Computed values

Calculations on an O atom (bonded to 1 In, 1 Ga and 2 Zn; 2.58 Å from the defect) at an O vacancy (charge +2; the missing O was bonded to 2 Ga and 1 Zn; nearest metals Zn at 1.7 Å, Ga at 2.6 Å, Ga at 2.8 Å, Ga at 3.6 Å and Ga at 3.7 Å) in amorphous InGaZnO4 of low density (5.24 g/cm³) with LAK on r²SCAN geometries (remark: such values missed their lab check; a learned potential made the glass; includes a lasting rearrangement of the glass) yield a NQCC C_Q for ¹⁷O of 2.57 MHz.